[transition-state theory on optB88-vdW//r2SCAN+rVV10 (no better than guessing on published processes)] Cu2O(100) at a bridging OH coverage of 5.6 nm⁻² (a proxy for the native oxide on Cu) versus amorphous SiO2 at a surface OH coverage of 4.1 nm⁻², initial uptake of tricarbonyl(trimethylenemethane)ruthenium after the inhibitor trimethoxy(propyl)silane (100 Pa; a full layer wherever it stays), precursor at 10 Pa (remark: r2SCAN+rVV10 missed its lab check on sticking probabilities; first steps on ideal surfaces, not a film's selectivity; one patch of a glass that a learned potential made; the limits are for a further step that takes 1 s or no time; the reference surface relaxed to a lower form; the slab has a lower form; this approach missed its lab check on selectivity; uptake on oxidised Cu may be too low): lower limit of log10 of the uptake rate on oxidised Cu over that on SiO2 at 150 °C = -8.4, lower limit of log10 of the uptake rate on oxidised Cu over that on SiO2 at 250 °C = 3.7, lower limit of log10 of the uptake rate on oxidised Cu over that on SiO2 at 350 °C = 3.2, upper limit of lg(R_Cu,ox/R_SiO2) at T = 150 °C = -2.8, upper limit of lg(R_Cu,ox/R_SiO2) at T = 250 °C = 9.2, upper limit of lg(R_Cu,ox/R_SiO2) at T = 350 °C = 7.9